| crystal | symmetry | functional | result |
|---|---|---|---|
| BaIr3Zn2 | P6/mmm, #191 | r2SCAN | magnetic moment 0.13 μB/atom |
| DyNd2S6Tl3 | C2/m, #12 | r2SCAN+rVV10 | formation energy -1.70 eV/atom |
| As2Ba2Cu | C2/m, #12 | r2SCAN+rVV10 | reflectance (450 nm) 40 %; reflectance (550 nm) 39 %; reflectance (633 nm) 40 %; reflectance (650 nm) 40 % |
| LiSr3OsO6 | R-3c | r2SCAN shifted to the HSE06 gap | refractive index at long wavelengths 2.06; electronic permittivity 4.26; refractive index at 589 nm 2.18; birefringence at long wavelengths 0.062; birefringence at 589 nm 0.113; Abbe number 7.3 |
| EuGa2Te4 | Cccm, #66 | r2SCAN+rVV10 | field gradient Vzz (Eu) 4.13 ×10²¹ V/m²; field gradient's asymmetry (Eu) 0.72; quadrupole coupling size (Eu) 90.2 MHz; highest NQR line (Eu) 25.0 MHz; field gradient Vzz (Ga) -1.01 ×10²¹ V/m²; field gradient's asymmetry (Ga) 0.65 |
| La2O7Pu2 | Fd-3m, #227 | HSE06 | calculated least direct gap 2.96 eV |
| AsCuNi | P4/nmm, #129 | r2SCAN | elastic constant (C11) 187 GPa; elastic constant (C12) 89.9 GPa; elastic constant (C13) 112 GPa; elastic constant (C33) 251 GPa; elastic constant (C44) 21.2 GPa; elastic constant (C66) 29.2 GPa |
| weberite-type CrF7MgNa2 | - | r2SCAN+U | effective density of valence states at 300 K 1.1e+21 per cm³; distance to the next valence band of its spin 0.00 eV; distance to the valence top of the other spin 2.09 eV |
| C6H12CuN6O10 | P-1, #2 | r2SCAN+rVV10 shifted to the HSE06 gap | onset of direct absorption at 1 per μm 4.14 eV; calculated onset above band gap 0.07 eV; onset of direct absorption at 10 per μm 6.04 eV; direct absorption at 589 nm 0.00 per μm; efficiency of an ideal solar cell 0.5 μm thick by direct absorption 0.0 % |
| Ce2CoK2O6 | C2/m, #12 | HSE06 | calculated least direct gap 3.51 eV |
| BaCo2(PO4)2 | R-3 | r2SCAN+U | quadrupole coupling size (Co) 108 MHz; highest NQR line (Co) 23.2 MHz; field gradient Vzz (P) -2.69 ×10²¹ V/m²; field gradient's asymmetry (P) 0.00 |
| MgNi4CoO8 | P-1 | r2SCAN+U | mean Bader basin volume (Mg) 4.5 Å³; mean Bader basin volume (Ni) 8.2 Å³; mean Bader basin volume (Co) 6.6 Å³; mean Bader basin volume (O) 11.9 Å³ |